* a-AlF3, reaction Al* + 3 F* + 3 Sn(acac)2(g) → Al vacancy + Al(acac)3(g) + 3 SnF(acac)(g) at a top Al atom (originally bonded to 5 F), 1.39 nm^2 surface supercell: r2SCAN+rVV10 (remark: this method missed its lab check on which materials etch; one site of one small amorphous model) overall reaction energy per atom removed 2.49 eV
* bare (0001) surface of hexagonal La2O3, reaction La* + 3 HCl(g) + 2 PMe3(g) → La vacancy holding 3 H + LaCl3(PMe3)2(g) at a top La atom (originally bonded to 6 O), 1.20 nm^2 surface supercell: HSE06-D3(BJ)//r2SCAN+rVV10 (remark: not checked against measurements; the last uptake includes an O atom's return to its site) overall reaction energy per atom removed -3.34 eV
* Cu(111) carrying one adatom, reaction Cu* + 2 HCl(g) + 2 N2H4(g) → CuCl2(N2H4)2(g) + H2(g) at the added Cu atom (originally bonded to 3 Cu), 1.37 nm^2 surface supercell: RPBE//r2SCAN+rVV10 (remark: not checked against measurements) overall reaction energy per atom removed -1.35 eV
* bulk solid MgF2 (space group P42/mnm), etch reaction MgF2(s) + HCOOH(g) → MgF(HCOO)(g) + HF(g): HSE06-D3(BJ)//r2SCAN+rVV10 (remark: only r2SCAN+rVV10 has a lab check's verdict) overall reaction energy per atom removed 3.78 eV
* bulk solid MgCl2 (space group R-3m), etch reaction MgCl2(s) + 2 Hhfac(g) → Mg(hfac)2(g) + 2 HCl(g): HSE06-D3(BJ)//r2SCAN+rVV10 (remark: only r2SCAN+rVV10 has a lab check's verdict) overall reaction energy per atom removed 1.40 eV
* bulk solid Ga2O3 (space group C2/m), etch reaction 1/2 Ga2O3(s) + 3 HCl(g) + NH3(g) → GaCl3(NH3)(g) + 1.5 H2O(g): r2SCAN+rVV10 overall reaction energy per atom removed -1.40 eV
* surface-fluorinated α-Al2O3(0001), 10.2 F nm⁻², reaction Al* + 3 F* + C2H6(g) → Al vacancy + AlF2(C2H5)(g) + HF(g) at a top Al atom (originally bonded to 3 F and 3 O), surface: rebuilt, cell area: 1.37 nm²: RPBE//r2SCAN+rVV10 (remark: r2SCAN+rVV10 missed its lab check on which materials etch; the starting site has a lower form; the surface has many rebuilt forms, and lower ones may exist) overall reaction energy per atom removed 4.59 eV
* CuI(110), reaction Cu* + I* + 2 CO(g) → Cu vacancy + CuI(CO)2(g) at a top Cu atom (originally bonded to 3 I), 1.52 nm² cell: r2SCAN+rVV10 (remark: not checked against measurements; includes a rearrangement of the surface; the vacancy's form may be peculiar to r2SCAN+rVV10) overall reaction energy per atom removed 0.92 eV